First-principles data

Calculations on Fm-3m TiN(100) on C2/c VS4(010) with r2SCAN+rVV10 (remark: this method failed a lab check: work of separation) yield a work of separation per unit area of 0.534 J/m^2.

Calculations on Fm-3m Xe(110) on I-42d CuGaS2(110) with r2SCAN+rVV10 with HSE06 band edges yield a valence band discontinuity ΔE_v (positive if higher in the film) of -2.01 eV and a conduction band discontinuity ΔE_c (positive if higher in the film) of 2.77 eV.

With HSE06, we obtain for Y2Hf2O5Se2 (I4/mmm, tetragonal) a calculated electronic band gap of 3.04 eV.

With r2SCAN+rVV10, we obtain for I4/mmm MoSi2(110) on P63/mmc NiSb(0001) a shortest interatomic distance across the interface of 2.21 Å and a contact potential difference Φ(film) − Φ(substrate) of -0.462 eV.

In experiments on SiO2 (phase not stated), the band gap is 8.95 eV. With r2SCAN, we obtain for SiO2 (I-42d, tetragonal) a calculated electronic band gap of 6.55 eV.

Calculations on Pm-3m Sc3InN(100) on Fm-3m TbTe(100) with r2SCAN+rVV10 yield a work of separation per unit area of 1.81 J/m^2, a shortest interatomic distance across the interface of 2.57 Å and a contact potential difference Φ(film) − Φ(substrate) of -0.00253 eV.

With an estimate of the branch point (r2SCAN), we obtain for Cd3Te2S (P3m1, trigonal) a charge neutrality level (CNL) measured from the top of the valence band of 0.74 eV.

With r2SCAN+rVV10, we obtain for F-43m GaN(110) on P2/c MgWO4(010) a work of separation per unit area of 0.813 J/m^2, a shortest interatomic distance across the interface of 2.02 Å and an interface dipole (ID) of 0.640 eV.

Calculations on an I41/a CaMoO4(001)/Fd-3m Si(100) heterostructure with r2SCAN+rVV10 with HSE06 band edges yield a valence band discontinuity ΔE_v (positive if higher in the film) of -3.56 eV and a conduction band discontinuity ΔE_c (positive if higher in the film) of 0.148 eV.

With r2SCAN, we obtain for Co3Ni (P63/mmc, hexagonal) a G-modulus of 115 GPa and an elastic modulus of 294 GPa.

With r2SCAN+rVV10, we obtain for P63/mmc Mg(0001) with a Pm-3m CoGa(110) overlayer a work of separation per unit area of 2.08 J/m^2, a shortest interatomic distance across the interface of 2.56 Å and a contact potential difference Φ(film) − Φ(substrate) of 1.13 eV.

Calculations on Pm-3m TiRu(110) on R-3m RbDyO2(10-14) with r2SCAN+rVV10 with HSE06 band edges (remark: this method failed a lab check: a barrier's change between two metals on one substrate; 4f levels left out) yield a Schottky barrier to the conduction band of 1.04 eV and a Schottky barrier to the valence band of 3.99 eV.

Calculations on Ag on InGaAs2(110) with r2SCAN with HSE06 band edges (remark: this method failed a lab check: a barrier's change between two contacts on one III–V crystal; this method failed a lab check: a barrier's change between two nitrides or other such compounds on Si or Ge) yield a Schottky barrier to the conduction band of 0.156 eV and a Schottky barrier to the valence band of 0.363 eV.

Calculations on the GaS/Mo0.5W0.5Se2 vdW heterojunction with HSE06 with r2SCAN's spin-orbit shift yield a calculated energy gap of the bottom layer of 1.76 eV and a calculated energy gap of the top layer of 3.30 eV.

Calculations on Fm-3m Pd(100) on P4/nmm LaSF(101), fit 3 with r2SCAN+rVV10 (remark: this method failed a lab check: work of separation) yield a work of separation per unit area of 1.95 J/m^2.

Calculations on NaPd4Cd8 (I4/mmm) with r2SCAN yield a ρ of 8.73 g/cc, a signed distance to the hull of all other phases (positive above) of -9 meV/atom, an atomisation energy per atom of 2.34 eV/atom and a total density of states (TDOS) at E_F of 0.33 per eV per atom.

Calculations on Fd-3m La2Sn2O7(100) with an Ia-3 Lu2O3(100) overlayer with r2SCAN+rVV10 yield a shortest interatomic distance across the interface of 1.98 Å.

Calculations on R-3m RbLaO2(10-14) with a Fddd Sc2Se3(001) overlayer with r2SCAN+rVV10 yield a work of separation per unit area of 0.934 J/m^2, a shortest interatomic distance across the interface of 1.95 Å and an interface dipole (ID) of 2.94 eV.

With r2SCAN with HSE06 band edges, we obtain for Al2O3 covered by Ru3Ca (remark: a learned potential made the glass; doubtful) a Schottky barrier to the valence band of 4.97 eV.

Calculations on R-3m GeSb2Te4(0001) on P42/nmc ZrO2(101) with r2SCAN+rVV10 yield a work of separation per unit area of 0.328 J/m^2, a shortest interatomic distance across the interface of 3.22 Å and an interface dipole (ID) of -0.196 eV.

With r2SCAN+rVV10 with HSE06 band edges, we obtain for a Pm-3n Nb3Ge(110)/Ima2 Ca2Ga2O5(010) stack (remark: this method failed a lab check: a barrier's change between two metals on one substrate) a Schottky barrier to the conduction band of 1.09 eV and a Schottky barrier to the valence band of 2.92 eV.

Calculations on R-3 MgPdF6(01-12) with an Ima2 Ca2Ga2O5(010) overlayer with r2SCAN+rVV10 yield a work of separation per unit area of 1.35 J/m^2, a shortest interatomic distance across the interface of 1.87 Å and an interface dipole (ID) of -0.861 eV.

With r2SCAN+rVV10, we obtain for R-3c Ga2O3(0001) with a R-3c IrF3(0001) overlayer, fit 2 a work of separation per unit area of 2.28 J/m^2, a shortest interatomic distance across the interface of 1.90 Å and an interface dipole (ID) of 2.21 eV.

Calculations on a P-3m1 Co2AlSi2(01-11)/P-4m2 InGaSb2(100) [zincblende (110)] stack with r2SCAN+rVV10 with HSE06 band edges (remark: this method failed a lab check: a barrier's change between two metals on one substrate) yield a Schottky barrier to the conduction band of 0.0657 eV and a Schottky barrier to the valence band of 0.0468 eV.

Calculations on I4/mmm K2UO4(001) with a Fm-3m Au(100) overlayer with r2SCAN+rVV10 (remark: this method failed a lab check: work of separation) yield a work of separation per unit area of 0.435 J/m^2.

With r2SCAN+rVV10, we obtain for Pm-3m BaZrO3(110) with a P63/mmc Be(0001) overlayer (remark: this method failed a lab check: work of separation) a work of separation per unit area of 1.53 J/m^2.

Calculations on P4/nmm NaMgAs(001) with a R-3m Bi2Te2Se(0001) overlayer with r2SCAN+rVV10 yield a work of separation per unit area of 0.313 J/m^2, a shortest interatomic distance across the interface of 3.12 Å and an interface dipole (ID) of 1.14 eV.

Calculations on Y2Mo3Si4 (P21/c, monoclinic) with r2SCAN yield a volume of 16.8 A^3/atom.

Calculations on a R-3 ZnGeO3(0001)/R-3m Al4C3(0001) heterostructure with r2SCAN+rVV10 with HSE06 band edges yield a valence band discontinuity ΔE_v (positive if higher in the film) of -2.83 eV and a conduction band discontinuity ΔE_c (positive if higher in the film) of -0.513 eV.

Calculations on InO (I4/mmm) with r2SCAN yield a magnetization M of 0.00 μB/atom.

With r2SCAN+rVV10, we obtain for Pnma YScO3(110) with a P63/mmc MoS2(0001) overlayer a work of separation per unit area of 0.397 J/m^2, a shortest interatomic distance across the interface of 3.01 Å and an interface dipole (ID) of 0.366 eV.

With r2SCAN+rVV10 with HSE06 band edges, we obtain for the SnO/BiOBr vdW heterojunction a conduction band discontinuity ΔE_c (positive if higher in the top layer) of 2.71 eV.